Simulation summary

We ran WC on trigonal SnGeSiO₆ (P312) (remark: doubtful) and found that its hole effective mass (harmonic mean over directions) is 2.834 m0.
We ran r²SCAN+D3(BJ) on Rb2I2BrCl (Cm) (1 + 1 superlattice) (remark: doubtful) and found that its hole effective mass (harmonic mean over directions) is 2.354 m0.
We ran optB88-vdW on triclinic Ba₂Te₂SeS (P1) (remark: doubtful: the k-mesh, or the interpolation on it, may be too coarse) and found that its hole effective mass (harmonic mean over directions) is 1.284 m0 and its mixing energy relative to Ba₂Se₃S and Ba₂Te₃S in the P1 structure is -3.282 meV atom⁻¹.
We ran TASK on triclinic MgInGaTe₂S₂ (P1) and found that its hole effective mass (harmonic mean over directions) is 0.514 m0.